[r²SCAN] TaCu3Zn2 (P4/mmm), neutral H interstitial, 24-atom cell: greatest distance moved by any host atom = 0.090 Å
[HISS] Cd3HgSeTe3 (Cm), (010) surface, film thickness 9.1 Å: calculated minimum vertical band gap = 2.132 eV
[HSE] CaMnSb2 (P4/nmm), (101) surface, 4.0 Å film (remark: not the ground state; doubtful): spin polarization P close to the Fermi level = -71.09 %
[HSE] Ta2AuAl (Immm), Pt substituting for Au, 1 in 9: average DOS within approximately ±0.4 eV of the Fermi level = 0.455 states/eV per atom
[GGA-PBEsol] MgAuZn2 (I-4m2), (100) surface, film thickness 6.1 Å: specific surface energy = 1.06 J/m^2
[GGA-PBEsol] Sc3TiN4 (Cmmm), neutral Ti-on-Sc antisite (Ti(Sc)) (site 1 of 2), 32-atom supercell: average DOS within approximately ±0.4 eV of the Fermi level = 0.213 states/eV per atom
[r²SCAN] Cd3Hg2S3Se2 (C2): harmonic mean of the directional hole effective masses = 0.180 m0
[HSE] Ba2LuScAu2Te6 (C2/m) (remark: doubtful: it includes the strain energy of another functional's geometry): formation energy referenced to the Cmcm phases of BaScAuTe3 and BaLuAuTe3 = -0.701 meV/atom
[GGA-PBEsol] Co4PdNi (P-6m2): average DOS within approximately ±0.4 eV of the Fermi level = 0.920 states/eV per atom, spin polarization P close to the Fermi level = -59.01 %, maximum local spin moment = 1.762 Bohr magnetons
[MACE-MPA-0 (machine-learned potential)] Ca2Mg3Zn (P63/mmc), (10-10) surface, 5.3 Å film: specific surface energy = 0.60 J/m^2
[EAM (force field)] Zr8Au (I4/mmm), (101) surface, film thickness 11.6 Å: specific surface energy = 1.43 J/m^2
[r2SCAN+D3(BJ)] WMoS2Se2 (Pmc21): E_f = -0.85 eV/atom